Simulation summary

crystal, space group, system, theory, result
ordered Sn₀.₁Ge₀.₃Si₀.₆, "Imm2, orthorhombic", -, hybrid DFT (HSE06), volume 22.0 Å³/atom
CaGaF₅, "Immm, orthorhombic", -, MACE-MPA-0 (machine-learned potential), polycrystalline shear modulus in the Voigt-Reuss-Hill approximation 33.28 GPa; E_Hill 86.60 GPa; ν_H 0.301; v_L (polycrystal) 6.006 km/s; transverse acoustic velocity v_T in polycrystalline form 3.205 km/s; elastic-constant Debye temperature T_D 432.3 K
Li₂SrGeS₃Se, "Cm, monoclinic", -, PET-OMat-S (machine-learned potential), formation energy from the elements -1.22 eV per atom
ordered Sn₀.₂Ge₀.₄Si₀.₄, "Imm2, orthorhombic", +1.5% [100] uniaxial strain, DFT (r2SCAN), volume 24.1 Å³/atom